Simulation summary

crystal  case  theory  remark  P-In bond length (min) [Å]  largest bonded P–In distance [Å]  length of the P-O bond to the adsorbed species [Å]
clean InP(110)  surface P atom (bonded to 3 In, and to O of the adsorbate; 0.1 Å below the adsorbate-free surface's top heavy atom) beside reacted N2O (split into N2 (with no bond to the surface) and O (on P)), at a coverage of 0.68/nm²  r2SCAN+rVV10  other products may be lower  2.56  2.61  1.51